First-principles data

| Crystal | System | Theory | net Bader charge on B in the ground state [e] | Shift in the QTAIM atomic charge of B from its value in the defect-free crystal [e] |
|---|---|---|---|---|
| h-BN | Mg_B center, at the measured lattice, charge -1, atom: B with 3 N at 1.38 to 1.48 Å, 2.5 Å from the defect | r2SCAN | 2.21 | -0.01 |